Calculated properties

- moganite (silica): r²SCAN formation energy -3.0 eV/atom; vs lab value: SiO2 (α-quartz): formation enthalpy -910.7 kJ/mol, or -3.146 eV/atom (298 K, assessed for consistency with phase equilibria)
- stannite-type Cu2ZnSiTe4: r²SCAN formation energy -0.2 eV/atom
- Bi4SeS3Te2 (Pm): HSE06+D3(BJ) formation energy -0.3 eV/atom
- Ca2AuZn6 (P-3m1): r2SCAN+rVV10+SOC formation energy -0.3 eV/atom
- YInGe2O7 (C2): MS1 formation energy -2.3 eV/atom
- YPt2Zn (P4/mmm): GGA-PBEsol formation energy -0.8 eV/atom
- MgNb2O2F8 (C2/m): r2SCAN+D3(BJ) formation energy -3.3 eV/atom
- WNb2AlC2 (P3m1): PET-OMat-S (machine-learned potential) formation energy -0.3 eV/atom
- BaPbGa2Al2Se8 (P422): optB88-vdW formation energy -1.0 eV/atom
- ZnZrNi2 (P4/mmm): GGA-PBEsol formation energy -0.3 eV/atom
- ordered In0.625Al0.375P (Cm): r2SCAN+SOC (remark: doubtful: it includes the strain energy of another functional's geometry) formation energy -0.5 eV/atom
- AgSnBr3 (P1): GGA-PBEsol formation energy -0.7 eV/atom
- MoNi3 (Pm-3n): LDA formation energy -0.1 eV/atom
- MoSiC2 (Pmn21): LAK (remark: doubtful: it includes the strain energy of another functional's geometry) formation energy 0.3 eV/atom
- Pd2Pt2Al (C2/m): vdW-DF-C09 (remark: doubtful: it includes the strain energy of another functional's geometry) formation energy -0.5 eV/atom
- Pb2OFI (Cmme): r2SCAN+rVV10 formation energy -1.7 eV/atom
- ordered Sn0.25Si0.75O2 (P-4): r²SCAN formation energy -2.6 eV/atom
- MgCdSSe (Pmm2): r²SCAN formation energy -1.2 eV/atom
- Pt4AgCu5 (Pmmm): HSE formation energy -0.1 eV/atom
- Ta2PtPd (Amm2): optB88-vdW (remark: doubtful: it includes the strain energy of another functional's geometry) formation energy -0.4 eV/atom
- NbSi3C4 (Cm): GGA-PBEsol formation energy 0.0 eV/atom
- SbTeSe4 (P2/m): LDA formation energy -0.1 eV/atom
- Ba2Ag2AsSb (P-6m2): LDA (remark: doubtful: it includes the strain energy of another functional's geometry) formation energy -0.8 eV/atom
- Mg5HgS2Te4 (P3m1): PET-OMat-S (machine-learned potential) formation energy -0.9 eV/atom
- CsRbLi2SnSe4 (P2): PET-OMAD-S+D3(BJ) (machine-learned potential) formation energy -1.0 eV/atom
- ZnIn2SnP4 (I-42m): PET-OMat-S (machine-learned potential) formation energy -0.2 eV/atom
- anatase (titanium dioxide): GGA-PBEsol formation energy -3.2 eV/atom; vs lab value: formation enthalpy -938.7 kJ/mol (anatase, 298.15 K)
- Y2CuTe (R3m): r²SCAN formation energy -0.8 eV/atom
- GaBiTeSe (Cm): r2SCAN+SOC (remark: doubtful: it includes the strain energy of another functional's geometry) formation energy -0.2 eV/atom
- SrHN (I4mm): HSE formation energy -0.7 eV/atom
- RhZnAl4 (I41/amd): r2SCAN+rVV10 formation energy -0.4 eV/atom
- CaSnSeO6 (P312): PBEsol+D3(BJ) formation energy -1.6 eV/atom